At the transition-state theory on ωB97M-V//r2SCAN+rVV10 level, the reaction Hf(NMe2)4 → Hf(NMe2)3* + NMe2* (Hf(NMe2)4 = tetrakis(dimethylamido)hafnium) at a full inhibitor layer of (dimethylamino)trimethylsilane (bound by SiMe3(NMe2) + H* → SiC3H9* + C2H7N; 3.1 per nm²) on hydroxylated monoclinic HfO2(-111) slab with a terminal OH density of 2.3 nm⁻² and a bridging OH density of 2.3 nm⁻² (1.31 nm² cell, gas at 10 Pa) (remark: not checked against measurements; from a constrained structure, not a true saddle; the final products' energy is unknown; with estimated vibrations) shows a log10 of the site-normalized net reaction rate in s⁻¹ at 150 °C, with competing channels neglected of -52.3, a log10 of the site-normalized net reaction rate in s⁻¹ at 250 °C, with competing channels neglected of -44.0 and a log10 of the site-normalized net reaction rate in s⁻¹ at 350 °C, with competing channels neglected of -38.3.